formula, symmetry, functional, linear pressure coefficient of Eg [meV/GPa], calculated hydrostatic deformation potential of the gap (dE_g/dlnV) [eV], "calculated direct band gap deformation potential ∂Eg,dir/∂ln V [eV]", bulk modulus under hydrostatic loading [GPa]
HgSc2S4, Fd-3m, r2SCAN, -12.0, 0.91, 0.91, 75.9